DFT results

| Crystal | Symmetry | System | Method | Theoretical E_gap [eV] |
|---|---|---|---|---|
| Ti2PtNi2 | P4/mbm, #127 | (100) surface, 6.7 Å film | DFT-HSE06 | 0.00 |
| InAl2As2Sb | I-4m2, #119 | (100) surface, 8.5 Å film | DFT-HSE06 | 1.45 |
| La2PdGa10 | I4/mmm | (101) surface, 12.9 Å film | DFT-HSE06 | 0.00 |
| Zr5Ru | P4/mmm, #123 | - | EV93 | 0.00 |